rhombohedral Pt2Cu3 in #166, under biaxial strain of +2% in the (11-20) plane, other dimensions fixed
functional: DFT-PBE
density of states within about 0.2 eV of the Fermi level: 0.506 states/eV per atom
energy relative to the unstrained cell: 10.84 meV/atom